DFT results

monoclinic InGaZnO4 in P2/m, magnesium replacing zinc next to silicon replacing gallium (Mg_Zn–Si_Ga), row-type Ga/Zn arrangement, net charge: +1, defect symmetry: C1 by HSE06 at r2SCAN's lattice => average Si–O bond length over 4 bonds to the defect Si 1.659 angstrom